{"formula": "Au3Ba2Mg6", "sg": "P-62m", "xc": "DFT (r2SCAN)", "elastic constant (C11) [GPa]": 57.9, "elastic constant (C12) [GPa]": 30.3, "elastic constant (C13) [GPa]": 32.8, "elastic constant (C33) [GPa]": 51.0, "elastic constant (C44) [GPa]": 13.6}
{"formula": "Co2MoRh", "sg": "Cmcm", "xc": "DFT (r2SCAN)", "elastic constant (C11) [GPa]": 377, "elastic constant (C12) [GPa]": 196, "elastic constant (C13) [GPa]": 162, "elastic constant (C22) [GPa]": 428, "elastic constant (C23) [GPa]": 117, "elastic constant (C33) [GPa]": 450}
{"formula": "Rh3SbY2", "sg": "P63/mmc", "xc": "DFT (r2SCAN)", "elastic constant (C11) [GPa]": 249, "elastic constant (C12) [GPa]": 72.2, "elastic constant (C13) [GPa]": 97.8, "elastic constant (C33) [GPa]": 256, "elastic constant (C44) [GPa]": 32.0}
{"formula": "BiMnPd4", "sg": "C2/m", "xc": "DFT (r2SCAN)", "elastic constant (C11) [GPa]": 198, "elastic constant (C12) [GPa]": 127, "elastic constant (C13) [GPa]": 87.8, "elastic constant (C22) [GPa]": 186, "elastic constant (C23) [GPa]": 112, "elastic constant (C33) [GPa]": 200}
{"formula": "AgMg5S6", "sg": "C2/m", "xc": "DFT (r2SCAN)", "elastic constant (C44) [GPa]": 45.9, "elastic constant (C55) [GPa]": 37.3, "elastic constant (C66) [GPa]": 45.7, "elastic constant (C15) [GPa]": 9.8, "elastic constant (C25) [GPa]": 2.2, "elastic constant (C35) [GPa]": 5.6}
{"formula": "AlC2InTi4", "sg": "P-6m2", "xc": "DFT (r2SCAN)", "elastic constant (C11) [GPa]": 316, "elastic constant (C12) [GPa]": 68.2, "elastic constant (C13) [GPa]": 59.7, "elastic constant (C33) [GPa]": 279, "elastic constant (C44) [GPa]": 105}
{"formula": "InZn16Zr2", "sg": "R3m", "xc": "DFT (r2SCAN)", "elastic constant (C11) [GPa]": 191, "elastic constant (C12) [GPa]": 61.1, "elastic constant (C13) [GPa]": 60.8, "elastic constant (C33) [GPa]": 206, "elastic constant (C44) [GPa]": 62.9, "elastic constant (C14) [GPa]": -1.3}
{"formula": "AlInY6", "sg": "P4/mmm", "xc": "DFT (r2SCAN)", "elastic constant (C11) [GPa]": 85.1, "elastic constant (C12) [GPa]": 31.1, "elastic constant (C13) [GPa]": 31.0, "elastic constant (C33) [GPa]": 85.7, "elastic constant (C44) [GPa]": 35.3, "elastic constant (C66) [GPa]": 34.9}
{"formula": "CaF6Ni", "sg": "R-3", "xc": "r2SCAN+U", "elastic constant (C15) [GPa]": 16.4}
{"formula": "AgGa6", "sg": "P4/mmm", "xc": "DFT (r2SCAN)", "elastic constant (C11) [GPa]": 104, "elastic constant (C12) [GPa]": 42.8, "elastic constant (C13) [GPa]": 47.9, "elastic constant (C33) [GPa]": 97.8, "elastic constant (C44) [GPa]": 8.5, "elastic constant (C66) [GPa]": 12.6}
{"formula": "IrMnPd6", "sg": "Fm-3m", "xc": "DFT (r2SCAN)", "elastic constant (C11) [GPa]": 246, "elastic constant (C12) [GPa]": 171, "elastic constant (C44) [GPa]": 107}
{"formula": "ZrCu7Al5", "sg": "Imm2", "xc": "DFT (r2SCAN)", "elastic constant (C11) [GPa]": 239, "elastic constant (C12) [GPa]": 79.2, "elastic constant (C13) [GPa]": 89.5, "elastic constant (C22) [GPa]": 298, "elastic constant (C23) [GPa]": 51.8, "elastic constant (C33) [GPa]": 288}
{"formula": "Sc2CBi", "sg": "P63/mmc", "xc": "DFT (r2SCAN)", "elastic constant (C11) [GPa]": 192, "elastic constant (C12) [GPa]": 68.5, "elastic constant (C13) [GPa]": 46.6, "elastic constant (C33) [GPa]": 170, "elastic constant (C44) [GPa]": 42.6}
{"formula": "Ag10Mg3Y4", "sg": "Cmce", "xc": "DFT (r2SCAN)", "elastic constant (C44) [GPa]": 25.3, "elastic constant (C55) [GPa]": 36.7, "elastic constant (C66) [GPa]": 34.9}
{"formula": "C4Sc2TaW", "sg": "P2/m", "xc": "DFT (r2SCAN)", "elastic constant (C11) [GPa]": 534, "elastic constant (C12) [GPa]": 122, "elastic constant (C13) [GPa]": 129, "elastic constant (C22) [GPa]": 533, "elastic constant (C23) [GPa]": 130, "elastic constant (C33) [GPa]": 494}
{"formula": "FeIr2Rh2", "sg": "Immm", "xc": "DFT (r2SCAN)", "elastic constant (C11) [GPa]": 513, "elastic constant (C12) [GPa]": 197, "elastic constant (C13) [GPa]": 134, "elastic constant (C22) [GPa]": 424, "elastic constant (C23) [GPa]": 222, "elastic constant (C33) [GPa]": 511}